Calculated properties

When gaseous SnMeCl3 (name: trichloro(methyl)tin) is calculated with binary-encounter-Bethe (BEB) theory on Hartree-Fock orbitals with an ωB97M-V threshold (remark: not checked against measurements), the 100 eV total electron ionisation (EI) cross-section is 14.4 Å², the 200 eV total electron ionisation (EI) cross-section is 11.1 Å², the 500 eV total electron ionisation (EI) cross-section is 6.34 Å² and the 1000 eV total electron ionisation (EI) cross-section is 3.80 Å².